crystal  case  theory  remark  result
interstitial O near the a-Al2O3/a-SiO2 interface  5.5 Å into the amorphous Al2O3 from interface 2, bonded to 1 O at charge +2, bonded to 2 Al at charge -2  HSE06  one site in one model; this method missed its lab check  isotropic O-17 hyperfine coupling constant of the atom with the largest spin density, charge state +2 -41.9 MHz
Ga-on-Si substitution near the SiO2/polar Al0.25Ga0.75N interfaces  6.0 Å into the amorphous SiO2 from interface 1, the metal face, (0001), of Al0.25Ga0.75N against SiO2, at a site bonded to 4 O  HSE06  one site in one model; this method missed its lab check  isotropic O-17 hyperfine coupling constant of the atom with the largest spin density, charge state 0 -80.3 MHz
interstitial H near the a-La2O3/a-SiO2 interface  4.0 Å into the amorphous La2O3 from interface 1, bonded to 1 O at charge +2, bonded to 2 La at charge -1  HSE06  one site in one model; its depth differs with its charge; this method missed its lab check  isotropic O-17 hyperfine coupling constant of the atom with the largest spin density, charge state +2 -75.3 MHz
interstitial O near the a-Al2O3/a-InGa3Zn2O8 interface  1.9 Å into the amorphous InGa3Zn2O8 from interface 1, bonded to 2 Ga + 1 Zn at charge +1, bonded to 1 Ga + 1 In + 1 Zn at charge -2  HSE06  one site in one model; its depth differs with its charge; this method missed its lab check  isotropic O-17 hyperfine coupling constant of the atom with the largest spin density, charge state -1 -62.7 MHz
interstitial O near the interface of monoclinic ZrO2(001) on amorphous SiO2  3.6 Å into the monoclinic ZrO2 from interface 1, bonded to 1 O + 3 Zr at charge +2, bonded to 3 Zr at charge -2  HSE06  one site in one model; its depth differs with its charge; this method missed its lab check  isotropic O-17 hyperfine coupling constant of the atom with the largest spin density, charge state -1 -64.5 MHz